Computed values

Within DFT (LDA), IrCu3 (No. 139) is found to have a calculated electronic band gap of 0.00 eV.

Within DFT-PBEsol, CdBeSSe (Pmm2) is found to have an E_f of -0.70 eV per atom.

GaAl5N6 (P31m) was studied in DFT-PBE, where its hole conductivity effective mass (directional harmonic mean) equals 0.690 m0, its G_VRH equals 118.4 GPa, its modulus of elasticity (Hill average) equals 294.3 GPa, its C11 equals 365.9 GPa and its C12 equals 124.6 GPa.

Ti2NbVO8 (No. 12) was studied in DFT-PBEsol, where its density of states N(E) averaged over approximately EF ± 0.4 eV equals 0.370 states/eV per atom, its spin polarization P close to the Fermi level equals 74.02 % and its largest single-site spin moment (m_max) equals 1.381 μ_B.